Simulation summary

Ge3PdSr (space group I4mm), neutral Sr vacancy, 25-atom host supercell, chemical potentials taken from the elemental phases by DFT-HSE06 (remark: doubtful: it includes the strain energy of another functional's geometry) => E_form 3.5 eV
Al2B3Ga3P8 (space group P222), substitutional Ge on the Ga site (site 2 of 2), substituted fraction x = 1/6 by r2SCAN+D3(BJ) (remark: doubtful) => total magnetic moment per cell 0.184 μ_B, largest atomic spin magnetic moment 0.018 μ_B
CMoW (space group Pca2_1) by DFT-r2SCAN => density of electronic states g(E) within roughly 0.4 eV on either side of the Fermi level 0.504 states/eV per atom
B3W2 (space group Imm2) by AM05 => theoretical band gap E_g 0.0 eV